1. CaCu$_2$Si$_2$ in #139: r²SCAN+rVV10 width of the energy window where the principal components of Re ε differ in sign 0.00 eV, chroma C* 6, CIELAB lightness 66, a* value 4, color coordinate b* -4, smallest eigenvalue of the plasma frequency tensor 5.62 eV
2. TlGaSe in #164: r2SCAN width of the energy window where the principal components of Re ε differ in sign 0.17 eV, chroma C* 24, CIELAB lightness 70, a* value 7, color coordinate b* 24, smallest eigenvalue of the plasma frequency tensor 0.06 eV
3. YPdZn in Pnma: r2SCAN width of the energy window where the principal components of Re ε differ in sign 0.00 eV, chroma C* 7, CIELAB lightness 79, a* value 1, color coordinate b* 7, smallest eigenvalue of the plasma frequency tensor 2.69 eV
4. MgPd$_2$Sb in #225: r2SCAN width of the energy window where the principal components of Re ε differ in sign 0.00 eV, chroma C* 7, CIELAB lightness 74, a* value -7, color coordinate b* -2, smallest eigenvalue of the plasma frequency tensor 5.83 eV
5. Zr2Cu in I4/mmm: r²SCAN+rVV10 width of the energy window where the principal components of Re ε differ in sign 0.00 eV, chroma C* 6, CIELAB lightness 81, a* value -2, color coordinate b* -5, smallest eigenvalue of the plasma frequency tensor 3.55 eV
6. L12 LuPt3 in Pm-3m: r2SCAN width of the energy window where the principal components of Re ε differ in sign 0.00 eV, chroma C* 10, CIELAB lightness 79, a* value -4, color coordinate b* -9, smallest eigenvalue of the plasma frequency tensor 5.02 eV
7. Sc2TiPt3 in Immm: r2SCAN width of the energy window where the principal components of Re ε differ in sign 0.00 eV, chroma C* 8, CIELAB lightness 78, a* value -5, color coordinate b* 6, smallest eigenvalue of the plasma frequency tensor 1.97 eV
8. BaSn$_2$ in #164: r²SCAN+rVV10 width of the energy window where the principal components of Re ε differ in sign 0.00 eV, chroma C* 1, CIELAB lightness 75, a* value 0.00, color coordinate b* -1, flat-surface solar absorptance 53 %
9. LiNiSb in #166: r2SCAN width of the energy window where the principal components of Re ε differ in sign 0.03 eV, chroma C* 11, CIELAB lightness 78, a* value -2, color coordinate b* 11, smallest eigenvalue of the plasma frequency tensor 3.73 eV
10. ScTiNi2Si2 in P21/m: r2SCAN width of the energy window where the principal components of Re ε differ in sign 0.00 eV, chroma C* 3, CIELAB lightness 77, a* value 0.00, color coordinate b* 3, smallest eigenvalue of the plasma frequency tensor 1.46 eV
11. CaAuGa in #62: r2SCAN width of the energy window where the principal components of Re ε differ in sign 0.00 eV, chroma C* 5, CIELAB lightness 78, a* value -2, color coordinate b* -4, smallest eigenvalue of the plasma frequency tensor 3.23 eV
12. BaMg$_2$Pb$_2$ in #129: r2SCAN width of the energy window where the principal components of Re ε differ in sign 0.83 eV, chroma C* 8, CIELAB lightness 77, a* value -4, color coordinate b* -6, smallest eigenvalue of the plasma frequency tensor 0.73 eV